{"compound": "interstitial C near the interface of nitrided SiO2 on 4H-SiC(11-20)", "system": "0.9 Å into the 4H-SiC from interface 2, bonded to 1 C + 2 Si at charge +2, bonded to 4 Si at charge -2, Fermi level at the VBM of 4H-SiC, against graphite", "method": "r2SCAN meta-GGA", "remark": "one site in one model; the defect moves or rebonds away from this site; not checked against measurements", "formation energy for a defect charge of +1 [eV]": 4.02, "formation energy for a defect charge of 0 [eV]": 4.84}
{"compound": "W–N bond scission in WO2(OH)-NHWO2OH (oxidized W nitride surface cluster) by aqueous H2O2 with retention of the O–O bond", "system": "3 further explicit waters, etchant at 1 mol/L, a path on which the metal first binds the new group", "method": "LC-ωPBE-D3(BJ)/SMD//B3LYP-D4", "remark": "this method missed its lab check; the metal has fewer neighbors than in many solids, so may react far more easily than its film; the metal may hold too few waters; ωB97M-V's barriers on metals are below measured ones; forms with a further bridge, which can be much lower, were left out", "Gibbs free energy barrier at 25 °C (largest rise from the reactants or any preceding minimum, including off-path minima) [kJ mol⁻¹]": 35.0, "log10 of the per-bond transition state theory rate in s⁻¹ at 25 °C in 1 M etchant": 6.7}
{"compound": "reaction Cu(iPr-amd)* + H* → Cu* + HiPr-amd* on Al/Cu-terminated η2-CuAl(001) (axes b < c < a)", "system": "HiPr-amd: N,N'-diisopropylacetamidine, iPr-amd: N,N'-diisopropylacetamidinate", "method": "RPBE//rev-vdW-DF2", "activation energy relative to the separately adsorbed reactants [eV]": 1.44}
{"compound": "V_O near the interface of orthorhombic HfO2 with its (100) face on amorphous SiO2", "system": "3.0 Å into the orthorhombic HfO2 from interface 1, total charge 0, reaction: among the atoms of the O vacancy + H2, a step that breaks Hf-H and forms Hf-H and Hf-H", "method": "r2SCAN meta-GGA", "remark": "one path at one site in one model; a more direct path may be much lower; the start was held apart, and is no minimum; a doubtful saddle; no saddle lies above both ends; not checked against measurements", "activation energy of the forward reaction [eV]": 0.00}
{"compound": "Ge-I", "system": "substitutional Ag, at the measured lattice, charge -2, spin 1/2, about Cs symmetry, nucleus: Ge with 3 Ge at 2.41 to 2.45 Å and 1 Ag at 2.43 Å, 3.95 Å from the atom with the most spin, mean of 2 alike", "method": "PBEsol on HSE06 geometries", "remark": "probably depends on the cell's size; sensitive to the k-mesh", "spin density integrated over the atom's Voronoi cell [electrons]": 0.044}
{"compound": "2H-AlN", "system": "S at the N position next to Zr at the Al position, charge -1, spin 1/2, about C1 symmetry, nucleus: S with 3 Al at 2.18 to 2.19 Å and 1 Zr at 2.42 Å, part of the defect, 2.42 Å from the atom with the most spin", "method": "HSE06 hybrid DFT", "remark": "the ground state is unsure; the isotropic part lacks core polarization", "sulfur-33 hyperfine interaction principal value closest to zero [MHz]": -10.2, "³³S principal hyperfine coupling constant of intermediate magnitude [MHz]": -10.5, "³³S A-tensor eigenvalue with the largest absolute value [MHz]": -11.4}
{"compound": "low-cristobalite SiO2(101) (single-silanol coverage: 4.9 nm⁻²)", "system": "band of the O-H stretch of OH bonded to Sn (3 modes per cell) at the reacting site before the step Sn-O-H* + HfCl4 → Sn-O-HfCl3* + HCl (earlier: SnCl4 binds at O-H and loses Cl as HCl, then H2O replaces the grafted group's Cl with OH, releasing HCl (three times)), 1.6 nm² cell", "method": "GGA-PBEsol", "remark": "not checked against measurements", "IR intensity per cell with the field normal to the surface [km/mol]": 68}
{"compound": "wurtzite ZnO", "space_group": "P63mc", "system": "Cu on Zn's site next to S on O's site, charge 0, spin 1/2, about Cs symmetry, nucleus: Zn with 3 O at 1.96 Å and 1 S at 2.25 Å, 3.66 Å from the atom with the most spin, mean of 2 alike", "method": "DD-PBE0 on HSE06 geometries", "remark": "the isotropic part lacks core polarization", "isotropic hyperfine coupling constant of ⁶⁷Zn [MHz]": -2.27, "b(⁶⁷Zn) (hyperfine convention A∥ = a + 2b) [MHz]": -0.21}
{"compound": "amorphous In-Ga-Zn-O (In:Ga:Zn = 1:4:1)", "system": "Zn atom (neighbours O at 1.91, 1.97, 2.02 and 2.13 Å; nearest metal In at 3.09 Å; 1.99 Å from the defect) at an O vacancy (charge +2; the missing O was bonded to 2 Ga and 1 Zn; nearest metals Zn at 2.0 Å, Ga at 2.4 Å, Ga at 3.0 Å, Zn at 3.5 Å and In at 3.6 Å)", "method": "r2SCAN ΔSCF", "remark": "not checked against measurements; a learned potential made the glass; without the cell's charged background, about 0.2 eV higher per unit of positive charge", "XPS chemical shift ΔEb of the Zn 2p level relative to its mean in the defect-free film [eV]": 0.49}
{"compound": "the intermediate in the aqueous cleavage of the Ga-O bond of GaF2(H2O)-OGa(OH)2(H2O) (a cluster model of Ga2O3) by HCl", "system": "3 further explicit waters, etchant at 1 mol/L, its parts already together, a path on which the metal first binds the new group; at this point: with the bond whole and a new group other than water on the metal", "method": "B3LYP-D4/C-PCM", "angle between the newly bound group and the leaving group at the reaction center [°]": 174}
{"compound": "amorphous In-Ga-Zn-O (In:Ga:Zn = 3:1:2)", "system": "O atom (neighbours Ga at 1.87 Å (which has 4 O), In at 2.10 Å (5 O), In at 2.21 Å (6 O); 2.52 Å from the defect) at an O vacancy with one H 2.8 Å away (charge -1; as H on metal; the missing O was bonded to 2 In, 1 Ga and 1 Zn; the metals nearest to the vacant site are In at 1.5 Å, In at 2.1 Å, Zn at 2.2 Å, Ga at 2.2 Å and Ga at 3.4 Å)", "method": "LAK ΔSCF on r2SCAN geometries", "remark": "not checked against measurements; a learned potential made the glass; metals trap two of the electrons, and in HSE06 such forms are almost never as stable as charge +1; without the cell's charged background, about 0.2 eV higher per unit of positive charge", "XPS chemical shift ΔEb of the O 1s level relative to its mean in the defect-free film [eV]": 0.53}
{"compound": "alpha-Al2O3", "system": "Ag at the Al position, net spin 2 μB at charge 0 and 1 μB at charge -1", "method": "r2SCAN meta-GGA", "remark": "this method missed its lab check", "acceptor ionization energy (0/-1) [eV]": 2.40, "(0/-1) acceptor level below the conduction band [eV]": 4.75}
{"compound": "Hf-O bond breaking by H2O2(aq), without O-O scission, in HfO2 modeled as a Hf(OH)3-OHf(OH)3 cluster", "system": "3 further explicit waters, etchant at 1 mol/L, a path on which the metal first binds the new group", "method": "ωB97M-V/SMD//B3LYP-D4", "remark": "this method missed its lab check; includes the metal's uptake of water; the metal may hold too few waters; forms with a further bridge, which can be much lower, were left out", "relative electronic energy of the pre-reactive complex (separated reactants set to zero) [kJ mol⁻¹]": -159.7, "TS1 electronic energy relative to the free reactants (Hf-O bond forms) [kJ mol⁻¹]": -160.7, "relative electronic energy of IM1 with the bond uncleaved and a new non-water group on the metal center (separated reactants as zero) [kJ mol⁻¹]": -166.1, "electronic energy of the hydrogen-transfer transition state (TS2) referenced to the infinitely separated reactants [kJ mol⁻¹]": -164.6, "ΔEel of INT2 vs. separated reactants (scissile bond intact, new non-aqua ligand on the metal) [kJ mol⁻¹]": -192.0, "electronic energy of the third transition state (hydrogen transfer) with respect to the separated reactants [kJ mol⁻¹]": -189.2}
{"compound": "Si substituting for Co at the coincidence interface of B20 CoSi(001) with bcc Ta(110)", "system": "one antisite atom per 1.15 nm², matched at 6:15 surface cells, rotated by 1°, Ta strained by 2.7% and -3.2%", "method": "RPBE", "remark": "not checked against measurements; an idealized interface, with no sites tried inside the Ta; the interface was relaxed in a higher electronic state", "energy of the solute at its most stable segregation site minus that on a substitutional site in bulk CoSi [eV]": -1.86}
{"compound": "4H-SiC", "system": "B at the C position next to P at the Si position, 4H polytype, charge 0, C3v symmetry", "method": "PBEsol at r2SCAN's lattice", "mean separation of the defect's phosphorus atom from 3 neighbouring carbon atoms [angstrom]": 1.834, "boron–phosphorus bond distance in the defect center [angstrom]": 1.848}
{"compound": "GaAs", "space_group": "F-43m", "system": "Fe substituting for Ga at the As core of the full 60° dislocation, Burgers vector 1/2⟨110⟩, line along ⟨110⟩, glide plane (111), core structure: glide set, with a 5/7 ring and a single period, one defect per 16.0 Å of line", "method": "r2SCAN meta-GGA", "remark": "this method missed its lab check in Si; includes the potential of a charged line, which depends on the cell", "defect–dislocation binding energy for q = -1, positive for attraction [eV]": 0.33}
{"compound": "ferroelectric orthorhombic HfO2", "system": "N at the O position next to Si at the Hf position, charge +3, at a 3-fold site of O, C1 symmetry, local vibrational mode: the 2nd highest of 2", "method": "PBEsol at r2SCAN's lattice", "remark": "its lab check passed, but had no case like this", "harmonic frequency ω [cm-1]": 820}
{"compound": "hexagonal GaN", "system": "As at the N position next to Fe at the Ga position, charge -1, spin 2, about C1 symmetry, nucleus: Ga with 4 N at 1.91 to 1.96 Å, 3.15 Å from the atom with the most spin, mean of 2 alike", "method": "HSE06 hybrid DFT", "remark": "the isotropic part lacks core polarization", "A_iso(⁶⁹Ga) [MHz]": 13.9, "dipolar hyperfine coupling T(⁶⁹Ga) (A∥ = A_iso + 2T) [MHz]": 0.85}
{"compound": "V_O + S near the HfO2/Si(001) interface", "system": "0.3 Å into the amorphous HfO2 from interface 1, the upper (001) face of Si against HfO2", "method": "HSE06 hybrid DFT", "remark": "one site in one model; a metastable level; this method missed its lab check", "E(+1/0) − EV, with EV of Si [eV]": 0.15}
{"compound": "slab of hexagonal wurtzite AlN(0001) in contact on both sides with the (0001) surface of short-circuited ruthenium electrodes", "system": "8 cation planes thick, hcp Ru strained to fit the film, abrupt single-domain model, with 1/3 N added for each outermost cation at its top interface, polarized toward the top interface", "method": "PBEsol on r2SCAN+rVV10 geometries", "remark": "the same calculation in HSE06 missed its lab check", "electron barrier Φe at the interface with negative bound polarization charge [eV]": 2.58, "Schottky barrier for electrons ΦBn (P toward the contact) [eV]": 2.51, "hole Schottky barrier height with polarization pointing away from the interface [eV]": 1.64, "hole SBH at the interface on the head side of the polarization vector [eV]": 1.71}
{"compound": "N2O adsorbed on Ru(0001) precovered with 1.9 chd per nm²", "system": "1.59 nm² cell, chd: 1,3-cyclohexadiene", "method": "rev-vdW-DF2", "shortest adsorbate-to-substrate N–Ru bond distance [angstrom]": 2.00, "shortest adsorbate-to-substrate O–Ru bond distance [angstrom]": 2.10, "N–N bond length in the adsorbate [angstrom]": 1.37, "adsorbate N–O bond length [angstrom]": 1.39}
{"compound": "Si-O bond breaking by HF(aq) in SiO2 modeled as a SiF3-OSiH3 cluster", "system": "4 further explicit waters, etchant at 1 mol/L, associative path", "method": "DLPNO-CCSD(T)/CBS//B3LYP-D4 plus ωB97M-V/SMD solvation", "remark": "this method missed its lab check; in ωB97M-V/SMD it lies below a neighboring minimum, so is no barrier from that side", "ΔG(separated reactants → H-transfer TS3) at 25 °C [kJ mol⁻¹]": 16.3}
{"compound": "amorphous InGaZnO4 with 6.9 OH per nm²", "system": "loss peak (mostly the rock of CH3 bonded to N) in the infrared difference spectrum (after less before, reacting groups only, field normal to the surface, 20 cm-1 line width) of the step O-H* + O-SiMe2(NMe2)* → (O)2SiMe2* + HNMe2 (earlier: SiMe2(NMe2)2 binds at O-H and loses NMe2 as HNMe2), 1.2 nm² cell", "method": "r2SCAN+rVV10", "remark": "not checked against measurements; one small patch, and a learned potential made the glass; the product may have lower forms", "infrared (IR) absorption intensity lost per simulation cell, as for one line of the same height [km/mol]": 2.2}
{"compound": "non-crystalline Ga-Zn oxide of metal composition Ga:Zn = 2:1", "system": "O atom (bonded to 2 Ga and 1 Zn; 3.76 Å from the defect) at an O vacancy holding two H (charge 0; as two H on metals; the missing O was bonded to 2 Ga and 2 Zn; nearest metals Ga at 2.2 Å, Ga at 2.4 Å, Zn at 2.5 Å, Zn at 2.6 Å and Ga at 3.6 Å)", "method": "r2SCAN meta-GGA", "remark": "such values missed their lab check; a learned potential made the glass; the sign means little, as η is near 1", "¹⁷O NMR quadrupolar coupling parameter C_Q [MHz]": -4.45, "EFG asymmetry parameter η": 0.96}